First-principles data

At the r2SCAN+rVV10 level, a (001)-oriented ferroelectric BaTiO3 film (P4mm) sandwiched between short-circuited VN(001) electrodes (16 cation planes thick, ending in TiO2 below and BaO above, rock-salt VN strained to fit the film, abrupt single-domain model, polarized away from the top interface, planes counted from the interface that the polarization points away from) (remark: not checked against measurements) shows a polar cation–anion off-centring along the film normal in cation layer 13 of 0.10 Å, a polar cation–anion off-centring along the film normal in cation layer 14 of 0.10 Å, a polar cation–anion off-centring along the film normal in cation layer 15 of 0.08 Å and a polar cation–anion off-centring along the film normal in cation layer 16 of 0.05 Å.